| formula | system | functional | remark | result |
|---|---|---|---|---|
| OH-covered a-SiO₂ with 4.1 OH sites per nm² | reaction O-H* + SiMe(NMe2)3 → O-SiMe(NMe2)2* + HNMe2 (first ligand exchange), in-plane supercell area of 1.45 nm² | HSE06-D3(BJ)//r2SCAN+rVV10 with a ωB97M-V cluster correction | not checked against measurements; one patch of a glass that a learned potential made | binding energy of the reactant to the surface (negative if bound) -1.38 eV; energy of reaction ΔEr (reactants and products both separated) -1.53 eV; ΔE (separated reactants → adsorbed products, before desorption) -1.99 eV; ΔE for desorption of the volatile product 0.46 eV |
| 4H-SiC | S_C-N_C pair, 4H polytype, charge 0, spin 1/2, on the hexagonal site of C and the quasi-cubic site of C, about Cs symmetry, nucleus: S with 4 Si at 2.15 to 2.46 Å, part of the defect, 2.33 Å from the atom with the most spin | PBEsol on HSE06 geometries | probably depends on the cell's size | ³³S nuclear quadrupole coupling constant 7.06 MHz; ∫(ρ↑ − ρ↓) dV over the atom's Voronoi cell 0.017 electrons |